Simulation summary

r2SCAN+rVV10 with HSE06 band edges run on ordered SrSe0.2S0.8 (space group C2/m, monoclinic), N replacing Se (NSe) finished: E(0/+1) - E_VBM = 0.61 eV, E_CBM - E(0/+1) = 2.68 eV, E(-1/0) - E_VBM = 1.68 eV, E_CBM - E(-1/0) = 1.61 eV